Calculated properties

Compound	Space group	System	Theory	Result
NbSiBr6Cl2	C2/m	-	r²SCAN+rVV10	volume 34 Å³ per atom
Cs2NaTaS4	C2/c	-	DFT-HSE06	calculated least direct gap 3.88 eV
intermetallic Ba2Mg14Cd3	R-3m	-	DFT-r2SCAN	energy of formation -0.1 eV per atom
intermetallic YCo3Ga2	P6/mmm	-	DFT-r2SCAN	net moment 0.0 μB per atom
BaGaGeBi	I4/mmm	-	DFT-PBE	net moment 0.0 μB per atom
Bi2NpO6Cl	P-3m1	-	r²SCAN+rVV10	energy of formation -1.7 eV per atom
lithium lutetium niobium oxide (LiLu2NbO6)	R3	-	DFT-HSE06	calculated band gap 5.6 eV
BaAl2Po4	P4/nbm	-	r²SCAN+rVV10	net moment 0.0 μB per atom
cesium silver niobium sulfide (Cs2AgNbS4)	Fddd	-	r²SCAN+rVV10	calculated band gap 2.5 eV
cesium vanadium bromide (CsVBr3)	P63/mmc	element: V	r²SCAN+U+V (U and V by linear response)	largest moment of an atom by r2SCAN+U+V 2.62 μB
gadolinium osmium beryllium boride (GdOs3BeB)	P63/mmc	-	DFT-r2SCAN	net moment 1.1 μB per atom
rubidium cobalt iron fluoride (RbCoFeF7)	P4mm	-	DFT-r2SCAN	net moment 0.0 μB per atom